r2SCAN ΔSCF gives an O atom (neighbours Zn at 1.98 Å (which has 6 O), Zn at 2.00 Å (4 O), In at 2.17 Å (5 O), In at 2.18 Å (6 O)) in a-InGaZnO<sub>4</sub> model prepared by cooling at 270 K/ps (defect-free, melt-quenched sample 7) (remark: not checked against measurements; a learned potential made the glass) an O 1s core-level shift (CLS) from the mean O binding energy in the pristine film of -0.01 eV.